Calculated properties

Q: What does r2SCAN give for Rh3F4 (P1)?
A: The energy of formation is -1.3 eV/atom.

Task: estimate the r2SCAN result for CsRbSc6In6(NO2)2F40 (Pm).
Answer: volume 14 Å³/atom

Task: estimate the r²SCAN+U result for Cs3Fe3Ru4O16 (P-43m).
Answer: energy of formation -1.5 eV/atom

Q: What does r²SCAN+DMFT at 600 K, paramagnetic give for HfTiN2 (R-3m)?
A: The mass enhancement by DMFT is 1.20, the electronic heat capacity coefficient γ by DMFT, per formula unit is 4.2 mJ/(mol K²), the largest instantaneous local moment along one axis by DMFT is 1.44 μB, the paramagnet's largest lasting local moment along one axis by DMFT is 0.10 μB and the paramagnet's gap by DMFT is 0.0 eV.